DFT results

Calculations on rhombohedral ScIn2AlN4 (scandium indium aluminum nitride) (R-3m, #166) with LDA yield a reciprocal of the direction-averaged inverse hole effective mass of 0.575 mₑ.
Calculations on Ca3Tl3SeS2Cl3 (Cm) with r²SCAN+rVV10 yield a reciprocal of the direction-averaged inverse hole effective mass of 0.729 mₑ, a highest phonon frequency at q = 0 for the cell used in the calculation of 254.7 cm⁻¹ and a formation energy referenced to the R3m phases of CaTlSeCl and CaTlSCl of -0.473 meV atom⁻¹.
With r²SCAN, we obtain for tetragonal InGa5Sb6 (indium gallium antimonide) (P-4m2, #115) (remark: doubtful: the gap is so narrow that the bands may be inverted) a reciprocal of the direction-averaged inverse hole effective mass of 0.046 mₑ.
Calculations on tetragonal BCu2GaSe4 (I-4, #82) with HLE16 yield a reciprocal of the direction-averaged inverse hole effective mass of 0.580 mₑ.